First-principles data

BLYP run on RuPdGeSi (space group Pmn21), (100) surface, 9.4 Å film finished: work function = 4.17 eV
PBEsol run on cubic MnRh2Zr (space group #225), (110) face, 4.4 Å thick film finished: work function = 4.16 eV
vdW-DF-C09 run on tetragonal AlMg4Sn (space group #123), (101) face, 11.6 Å thick film finished: work function = 3.34 eV
r2SCAN+D3(BJ) run on monoclinic S5Se5Sn4Ta (space group #8), atomically thin sheet, 2L (remark: doubtful) finished: work function = 5.48 eV
PBEsol run on tetragonal Ga2HfTi2 (space group #127), (100) face, 14.4 Å thick film finished: work function = 4.01 eV
PBEsol run on orthorhombic RuTa5 (space group #65), (010) face, 20.5 Å thick film finished: work function = 4.82 eV
PBEsol run on Rh5V, (010)-oriented film, approx. thickness 11 Å, Pd instead of the outermost Rh finished: work function = 4.81 eV
AM05 run on potassium hexafluoroplatinate(V), (11-20)-oriented film, approx. thickness 7 Å, N instead of the outermost F finished: work function = 6.82 eV
vdW-DF-cx run on tetragonal NbTa2 (space group #139), (100) face, 8.2 Å thick film finished: work function = 3.24 eV
PBEsol run on orthorhombic GaHf2Zn2 (space group #65), (110) face, 12.0 Å thick film finished: work function = 3.81 eV
N12 run on hexagonal CoMg2Sn (space group #194), (0001) face, 8.6 Å thick film finished: work function = 2.79 eV
r2SCAN+SOC run on Zr2TiZn3 (space group P4/mmm), (101) surface, 9.2 Å film finished: work function = 3.82 eV
BEEF-vdW run on tetragonal BaIr2Sn2 (space group #139), (100) face, 6.7 Å thick film finished: work function = 3.66 eV
r2SCAN run on tetragonal AlMoSb (space group #107), (100) face, 6.9 Å thick film finished: work function = 4.35 eV
PBEsol run on hexagonal CaIn2Pt4Y (space group #187), (11-20) face, 11.3 Å thick film finished: work function = 4.01 eV
r2SCAN run on monoclinic Au2Pd6Pt (space group #12), (100) face, 8.3 Å thick film finished: work function = 5.04 eV